DFT results

## K4EuP2S8 (space group Ibam), 151Eu Mössbauer spectrum
r2SCAN+rVV10 results
isomer shift (IS) at the Eu site relative to EuF3: -13.2 mm/s
quadrupolar coupling constant at the Eu nucleus: 4.91 mm/s
Eu-site V_zz: 3.90 ×10²¹ V/m²
(V_xx − V_yy)/V_zz at the Eu site: 0.56

## Cs3Dy3ZrS8 (space group R-3m)
r2SCAN+rVV10 results
Zr–S nearest-neighbor distance: 2.61 angstrom
Dy–S nearest-neighbor distance: 2.72 angstrom
Cs–S nearest-neighbor distance: 3.45 angstrom

## HfTiAg4 (space group P4/mmm)
r²SCAN results
imaginary part of the dielectric constant due to interband transitions at 0.5 eV: 21
imaginary part of the dielectric constant due to interband transitions at 0.75 eV: 30
imaginary part of the dielectric constant due to interband transitions at 1 eV: 34
imaginary part of the dielectric constant due to interband transitions at 1.25 eV: 33
imaginary part of the dielectric constant due to interband transitions at 1.5 eV: 28
imaginary part of the dielectric constant due to interband transitions at 2 eV: 19

## NaNbSeS (space group P63mc)
r²SCAN results
V/N: 19.1 Å3/atom

## CsAgB2Br8 (space group P-3)
r2SCAN + spin-orbit coupling results
VB spin splitting: 0.00 meV
valence-band spin-splitting constant: 0.00 eV Å
conduction band spin-splitting energy: 0.00 meV
spin-splitting strength α in the conduction band: 0.00 eV Å

## MgNbZnIn (space group Pmmm)
r²SCAN results
Mg-site V_zz: 2.05 ×10²¹ V/m²
(V_xx − V_yy)/V_zz at the Mg site: 0.19
absolute value of eQV_zz/h at the magnesium nucleus: 9.89 MHz
highest-frequency Mg NQR line: 2.95 MHz
Nb-site V_zz: -2.27 ×10²¹ V/m²
(V_xx − V_yy)/V_zz at the Nb site: 0.84

## La2Pd2SbAs (space group P-6m2)
r²SCAN results
11 component of the elastic stiffness tensor in Voigt notation: 160 GPa
12 component of the elastic stiffness tensor in Voigt notation: 94.7 GPa
13 component of the elastic stiffness tensor in Voigt notation: 54.7 GPa
33 component of the elastic stiffness tensor in Voigt notation: 110 GPa
44 component of the elastic stiffness tensor in Voigt notation: 34.1 GPa

## Mg (space group P6_3/mmc)
r²SCAN results
imaginary part of the dielectric constant due to interband transitions at 3 eV: 1.9
imaginary part of the dielectric constant due to interband transitions at 5 eV: 0.33

## LiBa4W2N7 (space group P2/c)
r2SCAN + spin-orbit coupling results
E_g (r2SCAN+SOC): 2.37 eV

## Sc4Pd2Ag (space group R-3m)
r²SCAN results
B_0: 89 GPa

## Pb3Zr2TiO9 (space group P3m1)
r²SCAN results
bandgap (r2SCAN, SOC not included): 3.21 eV

## AcH2Br (space group P-3m1)
r2SCAN+rVV10 results
splitting of the top two valence bands: 0.85 eV

## ScHfAg (space group Cmcm)
r²SCAN results
V/N: 20.7 Å3/atom

## La3Cu2Au (space group P-3m1)
r²SCAN results
n(La 5d) per atom summed over filled states: 2.3
E_F-referenced center of mass of the occupied La 5d partial DOS: -1.96 eV
n(La 4f) per atom summed over filled states: 0.2
E_F-referenced center of mass of the occupied La 4f partial DOS: -1.55 eV
n(Cu 3d) per atom summed over filled states: 9.7
E_F-referenced center of mass of the occupied Cu 3d partial DOS: -2.93 eV

## Sc3Ir2PdAl3 (space group P-62m)
r²SCAN results
Sc-site V_zz: 2.06 ×10²¹ V/m²
(V_xx − V_yy)/V_zz at the Sc site: 0.75
absolute value of eQV_zz/h at the scandium nucleus: 10.9 MHz
highest-frequency Sc NQR line: 2.21 MHz
Al-site V_zz: -0.63 ×10²¹ V/m²
(V_xx − V_yy)/V_zz at the Al site: 0.86

## Ag2NiF5 (space group Pbam)
r2SCAN+U results
44 component of the elastic stiffness tensor in Voigt notation: 14.8 GPa
55 component of the elastic stiffness tensor in Voigt notation: 15.3 GPa
66 component of the elastic stiffness tensor in Voigt notation: 21.4 GPa